GGA-PBEsol run on Zr₂Nb (#129), neutral Vac(Zr) (13-fold site), simulation box of 24 atoms finished: near-Fermi-level density of states (DOS, window half-width ≈ 0.4 eV) = 1.426 states/eV per atom
MACE-MPA-0 (machine-learned potential) run on Mn₂Rh₉Cu (#123), neutral Mn(Cu), relative to the pure elements, supercell of 48 atoms finished: E_f = -0.93 eV
GGA-PBEsol run on MgPt7 (Fm-3m), Pd substituting for Pt (next to 12 Pt), 1 in 28 finished: energy of substitution = 0.05 eV
HSE run on Zr₂RuZn₃ (#166), neutral Zr(Ru), simulation box of 24 atoms finished: near-Fermi-level density of states (DOS, window half-width ≈ 0.4 eV) = 0.665 states/eV per atom
DSH run on CsAgCdTe₂ (#119), Zn(Cd), 1 out of 5 finished: calculated width of the largest electronic gap close to EF = 2.076 eV, calculated gap between the highest occupied and lowest unoccupied levels = 2.076 eV
r²SCAN+SOC run on NbW3Se7Te (P3m1) finished: near-Fermi-level density of states (DOS, window half-width ≈ 0.4 eV) = 0.254 states/eV per atom
GGA-PBEsol run on KAcCl₄ (#123), Cs(K), 1 out of 4 finished: energy of substitution = 0.08 eV
r²SCAN+SOC run on Au₂Cu₃InSn₆ (#164) (remark: doubtful: it includes the strain energy of another functional's geometry) finished: formation energy = -0.02 eV per atom
GGA-PBEsol run on YScN₂ (#10), C(N) (site 2 of 4), 1 out of 12 finished: energy of substitution = 3.94 eV
r²SCAN run on FeSi-type RuSi (P213), Te substituting for Ru, 1 in 16 (remark: doubtful) finished: net spin magnetic moment per cell = 1.997 Bohr magnetons, maximum local spin moment = 0.288 Bohr magnetons
PET-OMat-S (machine-learned potential) run on V₂TiO₅ (#63) finished: cell volume per atom = 11.9 Å³ per atom
HSE run on Zr₆MoAg (#12), (1 0 0) facet, d_slab = 7.0 Å (remark: doubtful: it includes the strain energy of another functional's geometry) finished: surface energy σ = 1.64 J/m^2